DFT results

formula; functional; remark; result
amorphous Sb15In5Se80; r2SCAN+rVV10; a learned potential made the glass; "density 4.770 g/cm³; Young's modulus 16.4 GPa; mean bond length 2.546 Å; formation energy -0.0738 eV/atom"
melt-quenched amorphous (HfO2)0.65(TiO2)0.35; r2SCAN+rVV10; a learned potential made the glass; "density 7.754 g/cm³; Young's modulus 147 GPa; mean coordination of the cations 6.27; mean bond length 2.058 Å; formation energy -3.58 eV/atom"
a-Co79Si10B11; r2SCAN; a learned potential made the glass; "density 8.136 g/cm³; mean coordination 12.2; mean bond length 2.447 Å; formation energy -0.0127 eV/atom"
melt-quenched amorphous (In2O3)0.399(ZnO)0.364(SnO2)0.154(HfO2)0.084; r2SCAN+rVV10; a learned potential made the glass; "density 6.711 g/cm³; Young's modulus 100 GPa; mean coordination of the cations 5.32; mean bond length 2.108 Å; formation energy -1.86 eV/atom"
melt-quenched amorphous (HfO2)0.715(Al2O3)0.212(SiO2)0.073; r2SCAN with HSE06's shift; a learned potential made the glass; "calculated Tauc gap 5.79 eV; refractive index at 633 nm 1.939"
melt-quenched amorphous (Nb2O5)0.369(Ta2O5)0.27(HfO2)0.361; r2SCAN+rVV10; a learned potential made the glass; "density 6.077 g/cm³; Young's modulus 83.2 GPa; mean coordination of the cations 5.67; mean bond length 1.987 Å; formation energy -3.06 eV/atom"
melt-quenched amorphous (In2O3)0.325(SnO2)0.53(WO3)0.146; r2SCAN+rVV10; a learned potential made the glass; "density 6.788 g/cm³; Young's modulus 97.7 GPa; mean coordination of the cations 5.73; mean bond length 2.088 Å; formation energy -1.83 eV/atom"
a-Co80Zr13Fe7; r2SCAN; a learned potential made the glass; "density 8.414 g/cm³; mean coordination 12.6; mean bond length 2.604 Å; formation energy -0.00957 eV/atom"
melt-quenched amorphous Si0.44Y0.28Mg0.2Al0.08O1.239N0.254; a learned potential; -; "density 3.544 g/cm³; number density 78.67 atoms/nm³; mean coordination of the cations 4.922"
melt-quenched amorphous (HfO2)0.57(BaO)0.43; r2SCAN with HSE06's shift; a learned potential made the glass; "calculated Tauc gap 5.20 eV; refractive index at 633 nm 1.933"
melt-quenched amorphous (SnO2)0.75(Al2O3)0.219(In2O3)0.031; r2SCAN; a learned potential made the glass; static dielectric constant 12.9
melt-quenched amorphous (La2O3)0.17(PbO)0.292(TeO2)0.538; r2SCAN; a learned potential made the glass; static dielectric constant 19.3
melt-quenched amorphous (Al2O3)0.496(P2O5)0.212(SiO2)0.23(La2O3)0.062; r2SCAN; a learned potential made the glass; static dielectric constant 7.08
melt-quenched amorphous In15Ge27Te58; r2SCAN with HSE06's shift; a learned potential made the glass; refractive index at 1550 nm 4.283
amorphous Si71Ba19P10 oxide; r2SCAN+rVV10; a learned potential made the glass; "density 3.115 g/cm³; Young's modulus 58.5 GPa; mean coordination of the cations 4.70; mean bond length 1.986 Å; formation energy -2.99 eV/atom"
melt-quenched amorphous In16Sb11Se73; r2SCAN; a learned potential made the glass; static dielectric constant 19.4
amorphous Zr77Zn13Nb5Te5 oxide; r2SCAN with HSE06's shift; a learned potential made the glass; "calculated Tauc gap 4.63 eV; refractive index at 633 nm 2.170"
melt-quenched amorphous Zr0.67Hf0.17Ba0.16O1.183N0.438; r2SCAN+rVV10; a learned potential made the glass; "density 6.120 g/cm³; Young's modulus 110 GPa; mean coordination of the cations 6.19; mean bond length 2.268 Å; formation energy -3.04 eV/atom"
melt-quenched amorphous (Ta2O5)0.527(ZrO2)0.473; r2SCAN with HSE06's shift; a learned potential made the glass; "calculated Tauc gap 4.84 eV; refractive index at 633 nm 2.128"
melt-quenched amorphous (TiO2)0.734(Ta2O5)0.266; r2SCAN with HSE06's shift; a learned potential made the glass; "calculated Tauc gap 4.16 eV; refractive index at 633 nm 2.283"
melt-quenched amorphous (Ta2O5)0.316(WO3)0.342(GeO2)0.224(TiO2)0.118; r2SCAN; a learned potential made the glass; static dielectric constant 13.2
amorphous Ge27Se66S7; r2SCAN with HSE06's shift; a learned potential made the glass; refractive index at 1550 nm 2.409
melt-quenched amorphous (SiO2)0.56(CaO)0.341(P2O5)0.099; r2SCAN+rVV10; a learned potential made the glass; "density 2.586 g/cm³; Young's modulus 57.3 GPa; mean coordination of the cations 4.66; mean bond length 1.913 Å; formation energy -3.00 eV/atom"
melt-quenched amorphous (In2O3)0.369(Ga2O3)0.27(ZnO)0.361; r2SCAN; a learned potential made the glass; static dielectric constant 13.2
melt-quenched amorphous (HfO2)0.795(Al2O3)0.108(Y2O3)0.096; r2SCAN; a learned potential made the glass; static dielectric constant 19.3
melt-quenched amorphous (ZrO2)0.95(HfO2)0.05; r2SCAN; a learned potential made the glass; static dielectric constant 23.5
melt-quenched amorphous (SiO2)0.718(P2O5)0.192(B2O3)0.09; r2SCAN+rVV10; a learned potential made the glass; "density 2.307 g/cm³; Young's modulus 54.1 GPa; mean coordination of the cations 3.91; mean bond length 1.575 Å; formation energy -2.66 eV/atom"
melt-quenched amorphous SiO1.286N0.476; a learned potential; -; "density 2.510 g/cm³; number density 75.47 atoms/nm³; mean coordination of the cations 3.995"
amorphous As24Sb23Ge11.5Te26.1S15.4; HSE06; a learned potential made the glass; calculated gap without tail states 1.46 eV
amorphous Si54La18Zr15Al13 oxynitride with 32% N; r2SCAN; a learned potential made the glass; static dielectric constant 12.1
melt-quenched amorphous (In2O3)0.587(HfO2)0.333(SnO2)0.079; r2SCAN; a learned potential made the glass; static dielectric constant 16.6
melt-quenched amorphous Ge14Se58S28; r2SCAN with HSE06's shift; a learned potential made the glass; refractive index at 1550 nm 2.355